Computed values

Task: estimate the r2SCAN-L result for ScNaV2O7 (space group C2) (remark: doubtful).
Answer: hole conductivity effective mass (directional harmonic mean) 3.668 mₑ

Q: What does MS1 give for V2TiSi2C5 (space group P3m1) (with the lattice vectors of W2TiSi2C5)?
A: The calculated bandgap energy is 0.00 eV.

Q: What does PET-OMat-S (machine-learned potential) give for LiB3S5 (space group P1) (remark: without LO-TO splitting)?
A: The maximum zone-center phonon frequency (no LO-TO splitting) is 946 cm^-1.

Experiment gives Ag2ZnSnS4 (pirquitasite, I-4) a density of 4.822 g/cm³ (X-ray density, natural mineral).
Task: estimate the r²SCAN result for PMCA Ag2ZnSnS4 (P-42m atomic arrangement with 67% mixed pairs).
Answer: theoretical density 4.792 g/cm^3 and mean nearest-neighbour (NN) spacing 2.409 Å

Q: What does GGA-PBEsol give for a freestanding sheet of GeSbGaTe4 (remark: doubtful)?
A: The conduction band minimum below the vacuum level is 4.66 eV.

Task: estimate the r2SCAN+D3(BJ) result for C28H14Cl2N4 (space group P-1) (+1.5% biaxial strain in the (001) plane) (remark: without LO-TO splitting).
Answer: maximum zone-center phonon frequency (no LO-TO splitting) 3203 cm^-1

Task: estimate the v2-sregTM result for AlB2 (space group P6/mmm) (+3% uniaxial strain parallel to [11-20]).
Answer: DOS near EF (about ±0.2 eV) 0.123 states/eV per atom

Task: estimate the r²SCAN result for MnCu14Sn (space group P4/mmm).
Answer: theoretical density 8.956 g/cm^3, mean nearest-neighbour (NN) spacing 2.531 Å, lattice parameter a 5.225 Å, unit cell dimension c 7.220 Å and average of the 12 shortest interatomic distances from the Cu site 2.587 Å

Task: estimate the HSE12s result for ordered TiP0.5Sb0.5 (space group P63/mmc) (-1% uniaxial strain parallel to [11-20]).
Answer: V/N 17.5 A^3/atom

Task: estimate the LDA result for URuGa5 (space group P4/mmm) (+2.4% uniaxial strain along [001]).
Answer: net magnetization 0.00 μB/atom

Task: estimate the HSE result for Nb2NiAl3 (space group R-3m).
Answer: V/N 14.7 A^3/atom

Q: What does WC give for Ca4AsS2Cl (space group I4/mmm)?
A: The hole conductivity effective mass (directional harmonic mean) is 0.472 mₑ, the Voigt–Reuss–Hill shear modulus is 34.82 GPa, the E_Hill is 85.21 GPa, the C11 is 124.5 GPa and the C12 is 19.44 GPa.